Simulation summary

## HfO₂(001) (monoclinic, clean surface), surface Hf atom (bonded to 6 O; 0.8 Å below the adsorbate-free surface's top heavy atom) beside intact adsorbed AlMe2(OiPr), coverage 0.95 per nm²
r2SCAN on r2SCAN+rVV10 geometries results
remark: the surface is metastable, as it has a lower form; at best metastable, as a reacted form is lower; a bond of the surface opens
atoms-in-molecules (AIM) charge on Hf in the ground state: 2.65 e
final-state Bader charge of Hf, including the core-hole charge: 2.79 e